Computed values

a (100)-oriented CuPt4Sn surface [C2/m, monoclinic] (film thickness 8.8 Å) was studied in HSE03+SOC, where its workfunction equals 5.1 eV.

Within DFT-r2SCAN, a (100)-oriented Ga2IrRuSr surface [I-4m2, tetragonal] (film thickness 12.7 Å) is found to have a workfunction of 4.0 eV.

Within BEEF-vdW, a (110)-oriented Ca2O6RhRu surface [C2/m, monoclinic] (film thickness 11.9 Å) (remark: doubtful) is found to have a workfunction of 5.0 eV.

a (100)-oriented Ga2HfY2 surface [P4/mbm, tetragonal] (film thickness 14.5 Å) was studied in HSE12s, where its workfunction equals 3.3 eV.

A two-dimensional crystal of HfSe2Te2Ti [Cm, monoclinic] (2L) was studied in DFT (LDA), where its workfunction equals 5.3 eV.

A (11-20) film of CaCu2Al (about 10 Å thick, with Sn for the outermost Al) was studied in HSEsol, where its workfunction equals 4.0 eV.

A sheet of IrSnSe4 [C2/m] (4 layers) was studied in r²SCAN+D3(BJ)-ATM, where its workfunction equals 5.9 eV.

a (001)-oriented Al2Au6Cu surface [Fmmm, orthorhombic] (film thickness 6.2 Å) was studied in DFT-PBEsol, where its workfunction equals 4.8 eV.

Within HSE12s, the (11-20) surface of Hf4C2AsTe [P-6m2] (3.4 Å film) is found to have a workfunction of 4.2 eV.

Within DFT-PBEsol, a (100)-oriented Ca2Pd2Sr surface [P4/mbm, tetragonal] (film thickness 15.8 Å) is found to have a workfunction of 2.9 eV.

a (100)-oriented CeOs2Si2 surface [I4/mmm, tetragonal] (film thickness 4.2 Å) was studied in DFT (LDA), where its workfunction equals 4.5 eV.

a (001)-oriented HfNi4P2 surface [P42/mnm, tetragonal] (film thickness 3.5 Å) was studied in DFT-PBEsol, where its workfunction equals 4.7 eV.

A two-dimensional crystal of PtSe3TeV [Pm, monoclinic] (2L) was studied in rVV10 (remark: doubtful), where its workfunction equals 5.2 eV.

a (100)-oriented Al2PdPt8 surface [C2/m, monoclinic] (film thickness 13.3 Å) was studied in optB88-vdW, where its workfunction equals 5.0 eV.

Within DFT-r2SCAN, the (10-10) surface of Ca2RhZn3 [P63/mmc] (13.8 Å film) is found to have a workfunction of 2.6 eV.

Within DFT-HSE06, a (110)-oriented YZn2Zr surface [P4/mmm, tetragonal] (film thickness 4.8 Å) is found to have a workfunction of 3.8 eV.

a (100)-oriented Pt2Si2Zr surface [P4/nmm, tetragonal] (film thickness 5.8 Å) was studied in DFT-HSE06, where its workfunction equals 4.8 eV.

Within vdW-DF-cx, a (100)-oriented LaMgRhSi2 surface [I-4m2, tetragonal] (film thickness 8.2 Å) is found to have a workfunction of 3.1 eV.

a (100)-oriented MgPd4Pt surface [Cmmm, orthorhombic] (film thickness 5.9 Å) was studied in HISS, where its workfunction equals 4.9 eV.

a (110)-oriented ordered NbW0.8Mo0.2 surface [P4/mmm, tetragonal] (film thickness 6.8 Å) was studied in DFT-r2SCAN, where its workfunction equals 4.7 eV.

Within BEEF-vdW, a (11-20)-oriented CuNbSe2 surface [P63mc, hexagonal] (film thickness 7.0 Å) is found to have a workfunction of 4.8 eV.

a (110)-oriented SbTh surface [Pm-3m, cubic] (film thickness 16.2 Å) was studied in r²SCAN+SOC, where its workfunction equals 3.5 eV.

Within DFT-HSE06, a (001)-oriented CoPTi surface [Pnma, orthorhombic] (film thickness 13.5 Å) is found to have a workfunction of 3.5 eV.

Within PBEsol+SOC, a (100)-oriented InNi2U2 surface [P4/mbm, tetragonal] (film thickness 11.2 Å) (remark: doubtful) is found to have a workfunction of 3.4 eV.